{"compound": "monoclinic Zr3Fe5P4", "space_group": "Pm", "method": "r2SCAN", "largest spin magnetic moment in an atom-centered sphere [μ_B]": 2.88}
{"compound": "monoclinic Ag3GeF9", "space_group": "C2/c", "method": "r2SCAN", "largest spin magnetic moment in an atom-centered sphere [μ_B]": 0.31, "E(best non-AM order) − E(best AM order) [meV per magnetic atom]": -8.6}
{"compound": "triclinic CaRuO4", "space_group": "P-1", "method": "r2SCAN", "largest spin magnetic moment in an atom-centered sphere [μ_B]": 0.80}
{"compound": "Ti3Mn2Si3", "space_group": "Cmcm", "method": "r2SCAN", "largest spin magnetic moment in an atom-centered sphere [μ_B]": 2.52, "E(best non-AM order) − E(best AM order) [meV per magnetic atom]": -56}